DFT results

At the ωB97M-V//ωB97X-D3(BJ) level, WOCl2⁺ formation from gas-phase WOCl3 (e⁻ + WOCl3 → WOCl2⁺ + Cl + 2e⁻) (remark: not checked against measurements) shows a thermochemical threshold at 0 K of 12.53 eV.
At the r2SCAN level, an O atom (bonded to 3 Hf at 2.06 to 2.25 Å and 1 La at 2.38 Å; bonded to the added La; 4.4 Å into the monoclinic HfO2(010) from the electrode's outer plane) at La on Hf's site (2.8 Å into the monoclinic HfO2(010) from the electrode's outer plane) in a stack of MIM structure with a monoclinic HfO2(010) dielectric and TiN(001) electrodes (remark: one small model of the interface; the stack has a lower, rebuilt form) shows a Bader atomic charge Q_B(O) in the electronic ground state of -1.34 e and a core-hole-induced increase in on-site electron occupation for bands within about 1 eV of E_F of 0.00.
According to ωB97M-V//ωB97X-D3(BJ) (ωB97X-V for some structures), gas-phase H2 activation by Ru(C6H6) through oxidative addition to yield RuH2(C6H6) (remark: this method missed its lab check on transition metals' reaction enthalpies) has a Δ_rH(298 K) of -126.2 kJ/mol, a reaction Gibbs energy Δ_rG at 100 °C and 1 bar of -83.6 kJ/mol, a reaction Gibbs energy Δ_rG at 200 °C and 1 bar of -71.4 kJ/mol, a reaction Gibbs energy Δ_rG at 300 °C and 1 bar of -58.9 kJ/mol and a reaction Gibbs energy Δ_rG at 400 °C and 1 bar of -46.4 kJ/mol.
According to r2SCAN, Cl substituting for Si at the coincidence interface of Si-terminated CoSi2(111) with Si-terminated 3C-SiC(111) (one solute atom per 1.10 nm², matched at 9:13 surface cells, rotated by 13.9°, SiC strained by 1.5% and 1.5%) (remark: this method missed its lab check; an idealized interface, with no sites tried inside the SiC) has a Rice-Wang ΔW_sep per solute, solute retained on the cleaved CoSi2 surface (< 0 embrittling) of -2.00 eV and a change in work of separation per unit area, solute on the CoSi2 fracture surface of -0.29 J m⁻².
According to one-shot HSE06 on r2SCAN+rVV10 orbitals and geometries, a free-standing (001) film of 6 cation layers cut from polar orthorhombic (Pca21) ZrO2 (polar axis c, with 1 × (O replaced by 2 F) on each face per 27 Å² cell, faces named by its polarization as cut) (remark: not checked against measurements; the film left that phase as it relaxed, and what it became depends on the search; rough, as the bare film leaves this phase) has a reaction energy relative to the bare film per O replaced by 2 F, consuming HF and releasing H2O (negative if favorable) of -2.923 eV.
At the r2SCAN+rVV10 level, the etch step *WO2 + *O → WO3(g) (the W is an adatom, and takes O from the terrace) on (110) surface of tungsten carrying 8.0 O per nm² on the terrace (1.13 nm² cell) shows an interatomic W-O distance in the activated complex (bond made by the reaction) of 2.37 angstrom, a W–O separation at the saddle point (shortest of 3 bonds broken in the reaction) of 2.06 angstrom, a W–O separation at the saddle point (longest of 3 bonds broken in the reaction) of 2.68 angstrom and a lower bound on the imaginary-mode wavenumber of the transition state of 168 cm⁻¹.
According to r2SCAN, a Ga atom (bonded to 6 O; 4.00 Å from the defect) at an O vacancy (charge +2; the missing O was bonded to 2 In, 1 Ga and 1 Zn; nearest metals In at 2.0 Å, Zn at 2.1 Å, Ga at 2.3 Å, In at 2.8 Å and In at 2.8 Å) in melt-quenched amorphous InGaZnO4 (quench rate 3 K/ps) (remark: not checked against measurements; a learned potential made the glass; includes a lasting rearrangement of the glass; without the cell's charged background, about 0.2 eV higher per unit of positive charge; with the core hole its sign may differ) has an initial-state ΔBE(Ga 1s) vs. the Ga mean in the defect-free film of -0.05 eV and an initial-state Ga 1s core-level shift (CLS) from the same atom's binding energy in the pristine structure of -0.15 eV.
At the PBE0-D3(BJ)//ωB97X-D3(BJ) level, RuCl⁺ formation from gas-phase RuFCl (e⁻ + RuFCl → RuCl⁺ + F + 2e⁻) (remark: not checked against measurements) shows a thermochemical threshold at 0 K of 12.96 eV.
According to RPBE ΔSCF on r2SCAN+rVV10 geometries, an N atom (bonded to 2 H and C, and to Cu of the surface) of intact adsorbed MeNH2 on bare Cu(111) (coverage 1.14 per nm²) (remark: its lab check passed, but had no case like this) has a N 1s core-level binding energy relative to E_F (calibrated against one experimental peak) of 399.89 eV.
At the r2SCAN level, C_{i}-O_{i} in diamond cubic elemental silicon (space group Fd-3m) (charge +1, Cs symmetry, local vibrational mode: the 3rd highest of 4) shows a vibrational frequency in the harmonic approximation of 726 cm⁻¹, a harmonic frequency calculated in the 64-atom host supercell with one k-point of 739 cm⁻¹, a harmonic LVM frequency (defect carbon as ¹³C instead of ¹²C) of 725 cm⁻¹ and a harmonic wavenumber after ¹⁶O → ¹⁸O isotopic substitution of the defect's oxygen of 692 cm⁻¹.
According to LAK on r2SCAN geometries, an O atom (bonded to 1 In and 3 Zn; 3.00 Å from the defect) at interstitial H (charge -1; as H on metal; nearest metals In at 1.8 Å, Zn at 1.8 Å, Ga at 2.8 Å, In at 2.9 Å and Zn at 3.0 Å) in amorphous In-Ga-Zn-O (In:Ga:Zn = 4:2:3) (remark: such values missed their lab check; a learned potential made the glass; usually not the lowest form at this charge) has a ¹⁷O quadrupolar coupling constant C_Q of -1.99 MHz.
According to scalar-relativistic r2SCAN, an isolated pair of neutral As and Zr atoms (lowest electronic state found, classical scattering by the repulsive part of the potential, As striking Zr at rest, by laboratory energy) (remark: not checked against measurements) has an elastic stopping cross section at 182 eV of 407 eV Å², an elastic stopping cross section at 546 eV of 751 eV Å², an elastic stopping cross section at 1821 eV of 1330 eV Å² and an elastic stopping cross section at 5464 eV of 2130 eV Å².